DFT results

r²SCAN+rVV10, averaged at 300 K run on Lu2CI2 (P-3m1) finished: mean hole mass = 0.63 mₑ
r²SCAN, averaged at 300 K run on BeTe2Zn (I-42d, tetragonal) finished: mean hole mass = 0.477 mₑ
r²SCAN+rVV10, averaged at 300 K run on BaCS3 (R3m, rhombohedral) finished: mean hole mass = 0.72 mₑ
r²SCAN, averaged at 300 K run on LiAs (P21/c) finished: mean hole mass = 0.49 mₑ
a calculation of effective masses (r²SCAN on HSE06's structure, without spin-orbit coupling) run on LiGe2N3 (Cmc21) finished: mean hole mass = 2.28 mₑ, density-of-states mass of the electrons = 0.32 mₑ, electron mass in the lightest direction = 0.27 mₑ, electron mass in the heaviest direction = 0.36 mₑ, electrons' distance to the next band at their edge = 1.96 eV, density-of-states mass of the holes = 4.23 mₑ
a calculation of effective masses (r²SCAN on HSE06's structure, without spin-orbit coupling) run on AlO6SbSr2 (R3, rhombohedral) finished: mean hole mass = 3.58 mₑ, density-of-states mass of the electrons = 0.45 mₑ, electron mass in the lightest direction = 0.40 mₑ, electron mass in the heaviest direction = 0.59 mₑ, electrons' distance to the next band at their edge = 3.02 eV, density-of-states mass of the holes = 13.03 mₑ
a calculation of effective masses (r²SCAN on HSE06's structure, without spin-orbit coupling) run on NaO4ScZn2 (P-3m1, trigonal) finished: mean hole mass = 1.81 mₑ, density-of-states mass of the electrons = 0.35 mₑ, electron mass in the lightest direction = 0.32 mₑ, electron mass in the heaviest direction = 0.43 mₑ, electrons' distance to the next band at their edge = 1.43 eV, density-of-states mass of the holes = 3.54 mₑ
r²SCAN+rVV10, averaged at 300 K run on Br2Pb2Se (P-3m1, trigonal) finished: mean hole mass = 0.62 mₑ
r²SCAN+rVV10, averaged at 300 K run on I3P12Y (P-1, triclinic) finished: mean hole mass = 0.38 mₑ
r²SCAN, averaged at 300 K run on Br4CaPb (P2_1/c, monoclinic) finished: mean hole mass = 0.84 mₑ
r²SCAN+rVV10, averaged at 300 K run on ordered Ga0.5Al0.5Sb0.25As0.75 (Fmm2, orthorhombic) finished: mean hole mass = 0.41 mₑ
r²SCAN, averaged at 300 K run on Cr2SeS2 (P-1) finished: mean hole mass = 0.47 mₑ
r²SCAN, averaged at 300 K run on BaN2Zr (P4/nmm, tetragonal) finished: mean hole mass = 0.60 mₑ
r²SCAN+rVV10, averaged at 300 K run on CrCuS2 (R3m, rhombohedral) finished: mean hole mass = 1.13 mₑ
a calculation of effective masses (r²SCAN on HSE06's structure, without spin-orbit coupling) run on CuScTe2 (P6_3mc, hexagonal) finished: mean hole mass = 0.381 mₑ, density-of-states mass of the electrons = 3.339 mₑ, electron mass in the lightest direction = 0.56 mₑ, electron mass in the heaviest direction = 3.18 mₑ, electrons' distance to the next band at their edge = 0.10 eV, density-of-states mass of the holes = 0.597 mₑ
r²SCAN, averaged at 300 K run on SeSn (P2_13, cubic) finished: mean hole mass = 0.24 mₑ; vs expt.: SeSn (orthorhombic, distorted NaCl, Pnma): hole mass 0.15 m_e